With hybrid DFT (HSE06), we obtain for NdIr2 in Fd-3m a calculated band gap of 0.00 eV.